DFT results

compound & space group & system & theory & remark & result \\
\hline
alpha-GaN & - & cobalt in an interstitial position, +2 charge state, S = 3/2, near-C3v symmetry & r²SCAN on HSE06 geometries & - & net spin on all the Co atoms 2.39 electrons; net spin on all the Ga atoms 0.05 electrons; net spin on all the N atoms 0.56 electrons \\
monoclinic HfO$_{2}$ & No. 14 & substitutional cobalt on the hafnium site, charge state 0, total spin 5/2, approximate point group C1 & PBEsol on HSE06 geometries & a lower, rearranged state exists & net spin on all the Co atoms 3.04 electrons; net spin on all the Hf atoms 0.03 electrons; net spin on all the O atoms 1.93 electrons \\
InGaZnO4 & P2/m & Co on Ga's site, Ga and Zn ordered in rows, charge 0, spin 2, about Cs symmetry & r²SCAN on HSE06 geometries & - & net spin on all the Co atoms 3.03 electrons; net spin on all the Ga atoms 0.01 electrons; net spin on all the In atoms 0.00 electrons; net spin on all the O atoms 0.91 electrons; net spin on all the Zn atoms 0.04 electrons \\